Q: What does r²SCAN with HSE06 band edges give for O-site C (C_O) in Bi2(SO4)(TeO3)2 (C2/c) (frac. coords [0.2, 0.39, 0.01], Wyckoff symbol 8f) (remark: further charges may be stable)?
A: The emission bandwidth at 300 K for hole capture by a center of charge -2 is 0.60 eV.

Q: What does r²SCAN+rVV10 give for recoil-free γ-ray resonance absorption by gold-197 in TlFe2AuI8 (C2/m)?
A: The Mössbauer quadrupole splitting of gold is -1.48 mm/s, the zz component of the Au electric-field-gradient tensor in its principal axis system is -13.4 ×10²¹ V/m² and the quadrupole asymmetry parameter for gold is 0.46.